Sr2RhO5 (space group Pnma)
functional: hybrid DFT (HSE06)
calculated direct band gap: 1.59 eV

TbHoSi2O7 (space group C2)
functional: hybrid DFT (HSE06)
remark: 4f levels left out
calculated direct band gap: 6.52 eV

Rb2Li14Hf3O14 (space group Immm, #71)
functional: hybrid DFT (HSE06)
calculated direct band gap: 6.41 eV
calculated E_g (with SOC): 6.35 eV
calculated E_g^dir (with SOC): 6.40 eV

HgThV2O8 (space group I-4m2, #119)
functional: hybrid DFT (HSE06)
calculated direct band gap: 4.12 eV
calculated E_g (with SOC): 4.09 eV
calculated E_g^dir (with SOC): 4.11 eV

Ca2ZnBiAs (space group P2_1/m, #11)
functional: r2SCAN+rVV10
calculated direct band gap: 0.62 eV
calculated E_g (with SOC): 0.33 eV

Y2Ag3ScS6 (space group C2/m)
functional: hybrid DFT (HSE06)
calculated direct band gap: 2.87 eV
calculated E_g (with SOC): 2.52 eV

Sc3AuC2 (space group P6_3/mmc, #194)
functional: hybrid DFT (HSE06)
calculated direct band gap: 0.33 eV
calculated E_g (with SOC): 0.13 eV
calculated E_g^dir (with SOC): 0.23 eV

C8H4Br6 (space group P2_1/c, #14)
functional: hybrid DFT (HSE06)
calculated direct band gap: 4.10 eV
calculated E_g (with SOC): 4.08 eV

Rb2Sr2TeO6 (space group C2/m, #12)
functional: hybrid DFT (HSE06)
calculated direct band gap: 4.03 eV
calculated E_g (with SOC): 3.97 eV
calculated E_g^dir (with SOC): 4.03 eV

CsTc(SO4)2 (space group P-3, #147)
functional: DFT (r2SCAN)
calculated direct band gap: 0.71 eV

CaMnO(AsO4) (space group P2_12_12_1, #19)
functional: hybrid DFT (HSE06)
calculated direct band gap: 3.12 eV

Ag2MnSnSe4 (space group Pmn21)
functional: hybrid DFT (HSE06)
calculated direct band gap: 1.13 eV
calculated E_g (with SOC): 1.10 eV

PaON (space group F-43m, #216)
functional: hybrid DFT (HSE06)
calculated direct band gap: 3.65 eV
calculated E_g (with SOC): 3.27 eV
calculated E_g^dir (with SOC): 3.42 eV

Cs2Ni(SO4)2·6H2O (space group P21/c)
functional: hybrid DFT (HSE06)
calculated direct band gap: 6.48 eV

Cs2VBr4Cl2 (space group Fmmm, #69)
functional: hybrid DFT (HSE06)
calculated direct band gap: 1.75 eV

Y3O4Br (space group Cmcm)
functional: hybrid DFT (HSE06)
calculated direct band gap: 5.78 eV
calculated E_g (with SOC): 5.78 eV

MgMn2Br6 (space group C2/m, #12)
functional: hybrid DFT (HSE06)
calculated direct band gap: 4.33 eV

Ba3AlP3 (space group P21/c)
functional: hybrid DFT (HSE06)
calculated direct band gap: 2.02 eV
calculated E_g (with SOC): 1.94 eV

anhydrite-type NaClO4
functional: DFT (r2SCAN)
calculated direct band gap: 6.98 eV

CaMoO3(SeO3) (space group P-1, #2)
functional: hybrid DFT (HSE06)
calculated direct band gap: 3.42 eV
calculated E_g (with SOC): 3.41 eV

FrLaZnSe3 (space group Cmcm)
functional: hybrid DFT (HSE06)
calculated direct band gap: 2.98 eV
calculated E_g (with SOC): 2.85 eV
calculated E_g^dir (with SOC): 2.85 eV

CsLaZn2Cl8 (space group R-3, #148)
functional: hybrid DFT (HSE06)
calculated direct band gap: 5.35 eV
calculated E_g (with SOC): 5.17 eV

TbNi(SO4)(OH)3 (space group P212121)
functional: hybrid DFT (HSE06)
remark: 4f levels left out
calculated direct band gap: 5.89 eV

Rb3Li2AuF9 (space group P-3m1, #164)
functional: hybrid DFT (HSE06)
calculated direct band gap: 2.07 eV
calculated E_g (with SOC): 2.03 eV